Simulation summary

NbSc3N4 [P-3m1, trigonal] by r2SCAN => ΔHf -2.0 eV atom⁻¹
CoGaNb4Te4 [Ibam] by r2SCAN+rVV10 => ΔHf -0.4 eV atom⁻¹
WLa2O5 [C2/m, monoclinic] by r2SCAN => ΔHf -3.2 eV atom⁻¹
P4O6 [I-4, tetragonal] by r2SCAN+rVV10 => ΔHf -1.6 eV atom⁻¹ [experiment: P4O6 (P21/m): formation enthalpy = -1640.1 kJ/mol (298 K)]
V2Nb2Eu [P-3m1, trigonal] by r2SCAN => ΔHf 0.1 eV atom⁻¹
Sr9Rh2Ag4 [P-1] by r2SCAN => ΔHf -0.2 eV atom⁻¹
VSbO4Se [P2_1, monoclinic] by r2SCAN+U+rVV10 => ΔHf -1.7 eV atom⁻¹
SnNiY2Se6 [P2_1/m, monoclinic] by r2SCAN+rVV10 => ΔHf -1.2 eV atom⁻¹
Mg3LaAs3 [P6_3mc, hexagonal] by r2SCAN+rVV10 => ΔHf -1.1 eV atom⁻¹
Zr2GeO6 [C2/c, monoclinic] by r2SCAN => ΔHf -3.1 eV atom⁻¹
CaAgTe2 [P1] by r2SCAN => ΔHf -1.0 eV atom⁻¹
CrAl2Li2O5 [C2/m, monoclinic] by r2SCAN+U => ΔHf -2.8 eV atom⁻¹
Ni2NbHf [C2/m, monoclinic] by r2SCAN => ΔHf -0.3 eV atom⁻¹
Ni5SbTe7 [C2/m, monoclinic], NSP calculation by r2SCAN+rVV10 => ΔHf -0.2 eV atom⁻¹
Fe2Zn3GeS8 [Pc, monoclinic] by HSE06 => ΔHf -0.7 eV atom⁻¹
Pt3P7 [P2_1/c, monoclinic] by r2SCAN+rVV10 => ΔHf -0.7 eV atom⁻¹